{"formula": "Sc3SBr7", "sg": "No. 156", "xc": "r2SCAN+rVV10", "electron effective mass [m_e]": 2.10}
{"formula": "Cs2YPuO6", "sg": "No. 225", "xc": "r2SCAN meta-GGA", "electron effective mass [m_e]": 16.00}
{"formula": "BaTiS4", "sg": "No. 15", "xc": "r2SCAN+rVV10", "electron effective mass [m_e]": 3.30}
{"formula": "TlTeF5", "sg": "No. 62", "xc": "r2SCAN+rVV10", "electron effective mass [m_e]": 1.30}
{"formula": "BaFe2Se4", "sg": "No. 87", "xc": "r2SCAN meta-GGA", "electron effective mass [m_e]": 2.30}
{"formula": "Cs2CoU3O12", "sg": "No. 166", "xc": "r2SCAN+U", "electron effective mass [m_e]": 25.00}
{"formula": "BaSmCuTeSe2", "sg": "Cmcm", "xc": "r2SCAN+rVV10", "electron effective mass [m_e]": 0.60}
{"formula": "Na6(SO4)2IF", "sg": "No. 225", "xc": "r2SCAN meta-GGA", "electron effective mass [m_e]": 0.49}
{"formula": "Co4InO8", "sg": "No. 12", "xc": "r2SCAN+U", "electron effective mass [m_e]": 8.20}
{"formula": "K3PrTb2O6", "sg": "No. 12", "xc": "r2SCAN meta-GGA", "electron effective mass [m_e]": 0.72}
{"formula": "RbCu2TaTe4", "sg": "No. 40", "xc": "r2SCAN+rVV10", "electron effective mass [m_e]": 2.00}
{"formula": "Pa6CCl15", "sg": "No. 107", "xc": "r2SCAN+rVV10", "electron effective mass [m_e]": 21.00}
{"formula": "NaCuSe2", "sg": "No. 58", "xc": "r2SCAN meta-GGA", "electron effective mass [m_e]": 0.67}
{"formula": "Ag2MgSiSe4", "sg": "No. 121", "xc": "r2SCAN+rVV10", "electron effective mass [m_e]": 0.18}
{"formula": "Rb2AmBr6", "sg": "No. 12", "xc": "r2SCAN+rVV10", "electron effective mass [m_e]": 3.10}
{"formula": "KNd(SO4)2·H2O", "sg": "No. 14", "xc": "r2SCAN meta-GGA", "electron effective mass [m_e]": 0.79}
{"formula": "SrCaLaSbO6", "sg": "No. 2", "xc": "r2SCAN meta-GGA", "electron effective mass [m_e]": 0.79}
{"formula": "Cs5AsSe4F2", "sg": "No. 38", "xc": "r2SCAN+rVV10", "electron effective mass [m_e]": 0.92}
{"formula": "Bi2AlS4I", "sg": "C2/m", "xc": "r2SCAN+rVV10", "electron effective mass [m_e]": 0.45}
{"formula": "NaTlAc2Te4", "sg": "No. 10", "xc": "r2SCAN+rVV10", "electron effective mass [m_e]": 0.53}
{"formula": "MgCd5P2Cl6", "sg": "No. 164", "xc": "r2SCAN+rVV10", "electron effective mass [m_e]": 0.30}
{"formula": "Ba7Ca2Mn3V2O20", "sg": "No. 166", "xc": "r2SCAN+U", "electron effective mass [m_e]": 8.50}
{"formula": "CsLiHgS2", "sg": "No. 67", "xc": "r2SCAN+rVV10", "electron effective mass [m_e]": 0.54}
{"formula": "K2AmCl8", "sg": "No. 12", "xc": "r2SCAN+rVV10", "electron effective mass [m_e]": 46.00}